With rev-vdW-DF2, we obtain for N₂O* → N₂* + O* on Ir(111) at a MeCp precoverage of 1.9 nm⁻² (1.61 nm² cell) a TS N···O distance (bond cleavage) of 1.52 Å, a modulus of the imaginary harmonic frequency of the transition structure on a rigid slab of 392 cm^-1, a net atomic Bader charges summed over the adsorbate in the transition state of -0.87 e and a zero-point energy correction to the forward activation energy of -0.03 eV.